First-principles data

According to DFT-HSE06, wurtzstannite Cu2ZnGeS4 has a lowest formation energy of an AB + BA antisite defect pair of 0.22 eV.